Simulation summary

Sc2TiZnN (space group P4/mmm, #123) by HSE06 hybrid DFT -> computed band gap 0.00 eV
BaSrTi2O6 (space group P4mm, #99) by MS2 -> m_e* 0.61 mₑ
A15 Cr3Pt (space group Pm-3n, #223) by r2SCAN+rVV10 (remark: doubtful: a missing or small moment may come from starting with too little spin, or none) -> E_f 0.19 eV/atom
Co3Ag7 (space group C2/m, #12) by MACE-MPA-0 (machine-learned potential) (remark: without LO-TO splitting) -> highest-frequency Γ mode without LO–TO splitting 180 cm⁻¹
Rb2CuTlF6 (space group Fm-3m, #225) by MS1 -> net spin moment 0.00 Bohr magnetons per atom
SrCa3Hf4Sb8 (space group R-3m, #166) by PET-MAD-S 1.6 (machine-learned potential) -> cell volume per atom 28.4 Å3/atom
Nb7Ni (space group Im-3m, #229), constrained to the V7Ni lattice by PET-OMat-S (machine-learned potential) -> incompressibility 529 GPa
Pb5SnS5Se (space group P3m1, #156) by HSE06 hybrid DFT -> computed smallest direct gap 0.495 eV